First-principles data

tetragonal VCoGe (P4/nmm); PBEsol; electronic DOS in a window of about ±0.4 eV centered on the Fermi energy: 0.643 states/eV per atom; energy relative to the F-43m ordering: 354.3 meV atom⁻¹
tetragonal Pd4CoNiIn6 (I4/mmm); HSEsol; electronic DOS in a window of about ±0.4 eV centered on the Fermi energy: 0.234 states/eV per atom; spin polarisation near the Fermi level: -4.54 %; maximum local spin moment: 1.867 μB
orthorhombic Fe5PdNi6 (Cmmm), -3% [100] uniaxial strain; vdW-DF2; electronic DOS in a window of about ±0.4 eV centered on the Fermi energy: 0.973 states/eV per atom; spin polarisation near the Fermi level: -30.82 %; maximum local spin moment: 2.576 μB
Fe5Si7 (I4mm); r2SCAN; electronic DOS in a window of about ±0.4 eV centered on the Fermi energy: 0.525 states/eV per atom; spin polarisation near the Fermi level: -57.07 %; maximum local spin moment: 1.417 μB
CoNi3Cu2 (P-3m1); PBEsol; electronic DOS in a window of about ±0.4 eV centered on the Fermi energy: 1.102 states/eV per atom; spin polarisation near the Fermi level: -63.01 %; Hill-averaged shear modulus GH: 89.62 GPa; Hill-averaged Young's modulus: 235.0 GPa; C11: 365.5 GPa; C12: 147.0 GPa
tetragonal Mn5Pt4Au (P4/mmm), NSP calculation; LDA; electronic DOS in a window of about ±0.4 eV centered on the Fermi energy: 1.782 states/eV per atom
tetragonal WNbO4 (I41md); revTPSS; electronic DOS in a window of about ±0.4 eV centered on the Fermi energy: 0.330 states/eV per atom
orthorhombic Ti3ZrC3 (Cmcm); HSE06; electronic DOS in a window of about ±0.4 eV centered on the Fermi energy: 0.320 states/eV per atom
tetragonal Ni9GaGe2 (I4/mmm), ordered, space group I4/mmm, 67% unlike pairs; r2SCAN; electronic DOS in a window of about ±0.4 eV centered on the Fermi energy: 0.629 states/eV per atom; spin polarisation near the Fermi level: -31.10 %; maximum local spin moment: 0.212 μB; energy relative to the P4/mmm ordering: 0.509 meV atom⁻¹
monoclinic La8Sc2Sb2SeS3 (C2/m); r2SCAN; electronic DOS in a window of about ±0.4 eV centered on the Fermi energy: 0.983 states/eV per atom
MnAl6 (Cmcm); TM; electronic DOS in a window of about ±0.4 eV centered on the Fermi energy: 0.341 states/eV per atom
rhombohedral Ni5Sn (R32), spins antiparallel between neighbouring (10-10) planes; PBEsol; electronic DOS in a window of about ±0.4 eV centered on the Fermi energy: 1.525 states/eV per atom; maximum local spin moment: 0.000 μB; total energy minus that of the run with ferromagnetic starting moments: 0.20 meV per Ni atom
Sr4Sc2C (I41/amd), at 4.5 GPa; TASK; electronic DOS in a window of about ±0.4 eV centered on the Fermi energy: 1.512 states/eV per atom
Pd8Sn3Pb (Pm), -3% uniaxial strain along [100]; r2SCAN; electronic DOS in a window of about ±0.4 eV centered on the Fermi energy: 0.354 states/eV per atom
trigonal CdGeTeO6 (P-31m), -1.5% biaxial strain parallel to (0001); mBEEF; electronic DOS in a window of about ±0.4 eV centered on the Fermi energy: 0.546 states/eV per atom
tetragonal CoPt4Fe3 (I4/mmm); HSE06 (remark: not the ground state); electronic DOS in a window of about ±0.4 eV centered on the Fermi energy: 0.281 states/eV per atom; spin polarisation near the Fermi level: -18.94 %; maximum local spin moment: 3.680 μB